According to r²SCAN+rVV10, acetylacetone (enol) adsorbed on bare tetragonal W2N(001), of the β-Mo2N type (molecularly adsorbed at 0.68 per nm²) (remark: the surface is metastable, as it has a lower form) has a minimum C-W distance between adsorbate C and surface W of 2.22 Å, a minimum O-W distance between adsorbate O and surface W of 2.04 Å, a maximum adsorption-induced C–O bond length change of 0.209 Å, a largest Δd(C-C) on adsorption of 0.118 Å and a maximum adsorption-induced O–H bond length change of -0.027 Å.
At the PBEsol (partly with r²SCAN force constants) + T-matrix and Boltzmann transport level, Cr on Ga's site in ZnInGaO4 in R3m (ordered model, charge +1, 2 unpaired electrons, no free-carrier scattering, 1e20 defects/cm³) (remark: the same calculation in r2SCAN missed its lab check on dopants that give free carriers; the defect's scattering is probably a little low; leaves out scattering by the defect's spin or reorientation; the real, disordered material conducts heat much less well) shows an average phonon-defect scattering rate at 0.5 THz due to force-constant changes only of 0.0049 ns⁻¹.
At the LAK on r²SCAN geometries level, hexagonal wurtzite-phase CdSe, space group P6₃mc (No. 186), with Al on 6.25% of the Cd sites (1.1×10^21 cm^-3) (without spin-orbit coupling, r2SCAN+rVV10 cell size and shape kept as before doping, periodically spaced neutral dopants) (remark: the same calculation in HSE06 missed its lab check) shows a calculated bandgap shift upon doping, measured between the host-like band edges of -0.088 eV.
According to r²SCAN+rVV10, an N atom (bonded to 2 H, and to 2 W of the surface) of intact adsorbed NH2 on clean (110) surface of tungsten (adsorption density 0.88 nm⁻²) (remark: at best metastable, as a reacted form is lower) has a minimum N–H bond length of 1.01 Å, a longest N–H bond length of 1.02 Å, a nitrogen–tungsten bond distance to the surface of 2.17 Å and a height z (z = 0 at the top heavy atom of the adsorbate-free surface) of 1.8 Å.
At the binary-encounter-Bethe (BEB) theory on G0W0 levels//ωB97X-D3(BJ) level, gaseous GaMe3(NH3) (name: amminetrimethylgallium) (remark: this method missed its lab check) shows a peak electron-impact total ionization cross section (TICS) of 17.0 Å².
At the r²SCAN on r²SCAN+rVV10 geometries level, a free-standing (201) slab of antipolar orthorhombic (Pbca) HfO2 with 8 cation layers (reference cell for hkl: 10.0 × 5.2 × 5.0 Å, adsorbate loading per face: 6 H2O per 74 Å²) (remark: not checked against measurements; some molecules are loosely bound and turn easily; sensitive to the arrangement of H) shows a magnitude of the vacuum potential step across the slab of 0.00 eV.
According to GGA-PBEsol, yttrium- and phosphorus-doped TiO2 anatase (1 Y and 1 P in place of titanium in 16 formula units) (lowest-energy configuration found, zero stress, space group Pm, axes of the ideal anatase cell with a ≤ b) (remark: the same calculation in r2SCAN+rVV10 missed its lab check; the cell is polar, so this may be a frozen ferroelectric's response) has an a-axis soft-mode frequency of 47 cm⁻¹, a soft-mode frequency along the b axis of 112 cm⁻¹, a polar soft-mode frequency ωSM along c of 279 cm⁻¹, a fraction of the a-axis ionic permittivity due to the soft mode of 0.40, a soft-mode fraction of the ionic dielectric tensor component ε_ion,bb of 0.13 and a soft-mode dielectric strength normalised to the sum over all polar phonons (E ∥ c) of 0.12.
At the DD-r²SCAN level, the complex formed by F at an interstitial site and a F-on-C substitution (F(i)–F(C)) in 4H-SiC in P63mc (at the k site of C, total magnetic moment 0 μ_B for q = +2 and 1 μ_B for q = +1) (remark: such values missed their lab check) shows an E(q = +2, Req of q = +1) − E(q = +2, Req of q = +2) of 0.18 eV, a S (q = +2, from the q = +1 geometry) of 2.4, an accepting-mode phonon energy ħΩ for charge state +2, along the +2/+1 configuration coordinate of 53 meV, an E(q = +1, Req of q = +2) − E(q = +1, Req of q = +1) of 0.17 eV, a S (q = +1, from the q = +2 geometry) of 2.3 and an accepting-mode phonon energy ħΩ for charge state +1, along the +2/+1 configuration coordinate of 50 meV.
At the r²SCAN+rVV10 level, bulk wurtzite (P63mc) GaN (remark: not checked against measurements) shows a volume per cation of 22.79 Å³.
At the RPBE//rev-vdW-DF2 level, an adlayer of acac on Al/Cu-terminated η2-CuAl(001) (axes b < c < a) (1.48 nm² cell, acac: acetylacetonate) (remark: not checked against measurements) shows an E_f/adsorbate (mean) at 0.7 per nm², gas references CH4, H2O and H2 of 4.69 eV, an E_f/adsorbate (mean) at 1.4 per nm², gas references CH4, H2O and H2 of 4.80 eV, an E_f/adsorbate (mean) at 2.0 per nm², gas references CH4, H2O and H2 of 4.87 eV, an E_f/adsorbate (mean) at 2.7 per nm², gas references CH4, H2O and H2 of 4.98 eV, an E_f/adsorbate (mean) at 3.4 per nm², gas references CH4, H2O and H2 of 5.35 eV and an E_f/adsorbate (mean) at 4.1 per nm², gas references CH4, H2O and H2 of 6.08 eV.
At the r²SCAN+rVV10 level, lone Co adatom on a suspended 1T-PtSe2 sheet, one layer thick, with a single Pt vacancy (at the saddle point for penetration through the sheet) (remark: the top is a crossing of two electronic states) shows a signed height from the midplane of the layer, positive above of 2.40 Å and a ΔE_def(sheet) of 0.23 eV.
At the DD-RSH-CAM level, interstitial Ru in rutile MgF2 in P42/mnm shows a shortest Ru–F bond length, q = +5 of 1.81 Å, a shortest Ru–F bond length, q = +4 of 1.85 Å, a shortest Ru–F bond length, q = +3 of 1.93 Å, a shortest Ru–F bond length, q = +2 of 2.00 Å, a shortest Ru–F bond length, q = +1 of 2.03 Å and a shortest Ru–F bond length, q = 0 of 2.14 Å.